Calculations on CsCeSiSe4 (space group P212121) with r²SCAN+rVV10 yield a saturation magnetization of 0.054 T.

Calculations on Co2Pd6Cu (space group P-6m2) with r2SCAN yield a cell volume per atom of 14.0 A^3/atom.